DFT results

* wurtzite GaN with B on 16.7% of the cation sites, (0001) film at +2% biaxial strain, one quasi-random Ga40B8N48 cell, uniform polarization reversal through the layered hexagonal structure: r²SCAN ferroelectric polarization Ps along c, half of the total reversal 2P_s 137.5 μC/cm²